r2SCAN meta-GGA gives Nb2Sr6O11 [P1] a polaronic electron mass of 4.9 m0.

r2SCAN meta-GGA gives RuCaF6 [R-3] a Ca c-axis RMS displacement at 298 K of 0.125 Å, a √⟨u_⊥c²⟩ of Ca at 298 K of 0.151 Å, a Ru c-axis RMS displacement at 298 K of 0.111 Å, a √⟨u_⊥c²⟩ of Ru at 298 K of 0.132 Å, a F c-axis RMS displacement at 298 K of 0.168 Å and a √⟨u_⊥c²⟩ of F at 298 K of 0.174 Å.

r2SCAN meta-GGA predicts that Au2Sr5 [C2/c] has a principal component of the electric field gradient at the gold site of -10.1 ×10²¹ V/m², an asymmetry parameter η of the Au EFG tensor of 0.90, an Au quadrupolar coupling magnitude of 134 MHz and a highest pure quadrupole resonance frequency of gold of 75.2 MHz.

r2SCAN meta-GGA predicts that SnRhAuS3 [Cmcm] has a principal component of the electric field gradient at the gold site of -30.2 ×10²¹ V/m², an asymmetry parameter η of the Au EFG tensor of 0.96, an Au quadrupolar coupling magnitude of 399 MHz and a highest pure quadrupole resonance frequency of gold of 229 MHz.

r2SCAN meta-GGA gives CaLa2IrO6 [P21/c] an Ir-site μ_spin magnitude (incl. SOC) of 0.10 μB and a total m_s (with SOC) of 0.16 μB per formula unit.

r2SCAN meta-GGA predicts that AuCu2Pd2 [C2/m] has an asymmetry parameter η of the Pd EFG tensor of 0.41.

r²SCAN+U predicts that a disordered solid solution of Fe0.5In1.5O3 [R-3c] has a total spin moment per atom of 0.00 μB/atom.

r²SCAN+U shifted to the HSE06 gap gives Cu3TiO4 [C2/m] an index of refraction at 589 nm along a principal axis tilted 21° from a of 2.57, a refractive index (589 nm, 38° from c) of 2.84 and a b-axis refractive index at 589 nm of 2.99.

HSE06 with spin–orbit coupling gives electron carriers in trigonal GST a (S²σ/τ)_max at T = 300 K of 32 ×10¹⁰ W/(m K² s), a (S²σ/τ)_max at T = 600 K of 85 ×10¹⁰ W/(m K² s) and a (S²σ/τ)_max at T = 900 K of 130 ×10¹⁰ W/(m K² s).

r2SCAN meta-GGA gives Fe3O4F2 [C2/m] a Θ_CW of -860 K.

r²SCAN with spin–orbit coupling gives GaMnCuSe3 [Cm] an orbital magnetic moment of manganese with spins along [0.78 −0.07 1] of 0.015 μB and an orbital magnetic moment of manganese with spins along [−0.07 0 1] of 0.011 μB.

r2SCAN meta-GGA gives InAuSc [P6_3/mmc] an Au quadrupolar coupling magnitude of 83.4 MHz and a highest pure quadrupole resonance frequency of gold of 41.7 MHz.

HSE06 with spin–orbit coupling predicts that Hg4MgS5 [I-4m2] has a S_undoped(600 K) of -612 μV K⁻¹ and a S_undoped(900 K) of -405 μV K⁻¹.

r²SCAN with HSE06 band edges gives substitutional Nb on the Ti site (NbTi) in sphene (calcium titanium silicate) [C2/c] (defect formation energy minimized over growth conditions) (remark: further charges may be stable) a defect formation energy at the valence band maximum (q = +1) of -3.90 eV and a defect formation energy at the valence band maximum (q = 0) of 0.07 eV.

r²SCAN with spin–orbit coupling predicts that FeLaC2 [P4_1] has a La orbital moment for magnetization along the c axis of -0.002 μB and a La orbital moment for magnetization along the a axis of -0.002 μB.

r²SCAN with spin–orbit coupling gives Al2NiFe [Fm-3m] a Fe orbital moment for magnetization along the c axis of 0.031 μB and a Fe orbital moment for magnetization along the a axis of 0.029 μB.

HSE06 with spin–orbit coupling gives p-type carriers in Ga4Se3S [P6_3mc] a thermoelectric power (TEP) at 600 K with doping of 1e+21 per cubic centimetre of 31 μV K⁻¹.

r²SCAN+rVV10 predicts that a disordered solid solution of Mg0.25Mn0.75Se [P6_3mc] has an E_mix of 5.6 meV/atom, an enthalpic interaction parameter of 0.060 eV per shared site and a total spin moment per atom of 0.00 μB/atom.

r²SCAN with spin–orbit coupling gives Pt4Fe3Mo [Pmma] a Mo orbital moment for magnetization along the a axis of -0.015 μB.

r2SCAN meta-GGA predicts that the 193Ir Mössbauer spectrum of RuIrO4 [Cmmm] has a Mössbauer quadrupole splitting of iridium of -2.37 mm/s, a principal component of the electric field gradient at the iridium site of -14.0 ×10²¹ V/m² and an asymmetry parameter η of the Ir EFG tensor of 0.79.

r²SCAN+rVV10 gives HfN(100) on top of In2O3(100) an interfacial dipole energy of -3.14 eV.

r2SCAN meta-GGA gives Al4PtLa [Cmcm] a principal component of the electric field gradient at the platinum site of -5.39 ×10²¹ V/m² and an asymmetry parameter η of the Pt EFG tensor of 0.99.

r²SCAN with spin–orbit coupling predicts that Cr2MnTeO8 [Cmmm] has a μ_orb of Mn (spins ∥ b) of -0.014 μB and a Mn orbital moment for magnetization along the c axis of -0.005 μB.

r2SCAN meta-GGA gives GaYSr2S5 [Cmc2_1] an rms vibrational amplitude of Ga in the a direction at 298 K of 0.088 Å, a r.m.s. amplitude of vibration of gallium parallel to the b axis at 298 K of 0.101 Å, a Ga c-axis RMS displacement at 298 K of 0.099 Å, an rms vibrational amplitude of S in the a direction at 298 K of 0.090 Å, a r.m.s. amplitude of vibration of sulfur parallel to the b axis at 298 K of 0.102 Å and a S c-axis RMS displacement at 298 K of 0.099 Å.